lithium copper antimonide LiCuSb (P63mc) | DFT-PBEsol | average volume per atom 17.4 Å3/atom
aluminum indium gallium antimonide AlInGa2Sb4 (P2221), 2:2 superlattice | DFT-r2SCAN | electronic DOS in a window of about ±0.4 eV centered on the Fermi energy 0.382 states/eV per atom
indium gallium aluminum phosphide InGa2AlP4 (Pm) | HSE06@PBE | calculated band gap 2.02 eV
PbSnSeTe (R3m) | DFT-PBE | average volume per atom 31.6 Å3/atom